First-principles data

Calculations on a surface Si atom (bonded to 3 Co and Si, and to Cl and W of the adsorbate; 0.1 Å above the adsorbate-free surface's top heavy atom) beside reacted WCl5 (split into Cl2W (on Co and Si), 2 × Cl (on Si) and Cl (on Co and Si)) on bare CoSi2(111), ending in a Si-Co-Si trilayer (coverage 0.91 per nm²) with r2SCAN+rVV10 (remark: other products may be lower) yield a smallest bonded Si–Co distance of 2.27 Å, a maximum bond distance r$_{max}$(Si–Co) of 2.29 Å, an interatomic distance between bonded Si atoms of 2.59 Å, a surface–adsorbate Si–Cl bond length of 2.20 Å and a surface–adsorbate Si–W bond length of 2.43 Å.